Task: estimate the HSEsol result for barium magnesium phosphide (BaMg₂P₂) (I4/mmm).
Answer: net magnetic moment 0.0 μB per atom

Q: What does r2SCAN give for tantalum molybdenum manganese silicide (TaMoMn₃Si) (P6₃mc) (remark: the magnetic order is undecided)?
A: The net magnetic moment is 0.0 μB per atom.